## orthorhombic GeSc2Se2Te2 (Imm2), ε_[001] = -1.2%, uniaxial
DFT-PBE results
direction-averaged hole mass mh (harmonic mean): 0.275 m0
E(ε) − E(0): 1.141 meV atom⁻¹
uniaxial stress σ (positive in tension): -1.190 GPa

## orthorhombic Co5Fe3 (Amm2), (001)-plane biaxial strain: -2.4%
DFT-PBEsol results
longest Fe bond length in the first coordination shell: 2.538 Å
εzz (z normal to the (001) plane): 2.664 %

## orthorhombic ordered Ga0.5Al0.5P0.5As0.5 (Pmm2), +1% (001) biaxial strain, out-of-plane dimension fixed
GFN1-xTB (tight binding) results
E(ε) − E(0): 1.946 meV atom⁻¹
mean in-plane stress (negative in compression): 1.277 GPa

## trigonal S4SnTi (P3m1), (0001)-plane biaxial strain: +1%
PBE+D3(BJ) results
cell volume per atom: 20.9 A^3/atom

## full-Heusler NbFe2Al (Fm-3m)
DFT-PBE results
VRH Poisson's ratio: 0.249
longitudinal wave speed cL in a polycrystal: 7.164 km/s
transverse wave speed cT in a polycrystalline solid: 4.141 km/s
θD from elastic constants: 583.6 K

## Pb2SO5 (C2/m)
LAK results
calculated energy gap: 3.56 eV

## hexagonal S4SbV (P-6m2), in the SbNbS4 lattice
hybrid DFT (HSE06) results
calculated energy gap: 0.00 eV

## Cs2I6Sn double perovskite
DFT-PBE results
calculated energy gap: 0.27 eV

## tetragonal ordered MgSn0.5Si0.5N2 (I-4), ε = +1.5% along [100], all other strain components zero
DFT-PBE results
E(ε) − E(0): 1.893 meV atom⁻¹
uniaxial stress σ (positive in tension): 3.178 GPa

## SeTeW, 2D slab, in the TiSeTe lattice
hybrid DFT (HSE06) results
calculated lowest direct band-gap energy E_dir: 1.155 eV

## BiSbO2Te2 (Cmmm)
DFT (LDA) results
DOS near EF (about ±0.2 eV): 0.366 states/eV per atom

## monoclinic Ag3AuCu2Sn2 (Pm), (010)-plane biaxial strain: -1.5%
PW91 results
remark: doubtful
E(ε) − E(0): 2.243 meV atom⁻¹